| crystal | case | theory | remark | work function of the uncoated surface [eV] |
|---|---|---|---|---|
| pristine Cu(100) | ordered monolayer of the amine C8H19N (R-NH2 → RNH2*, R = octyl), surface density 3.94 molecules per nm², 1 in each cell | optB88-vdW on rev-vdW-DF2 geometries | not checked against measurements; noisy by about 0.05 eV | 4.82 |
| pristine Mo(110) | ordered monolayer of the thiol C11H22S (R-SH → RS* + ½ H2, R = undec-10-enyl), surface density 4.77 molecules per nm², 1 in each cell | optB88-vdW on rev-vdW-DF2 geometries | not checked against measurements; noisy by about 0.05 eV | 4.85 |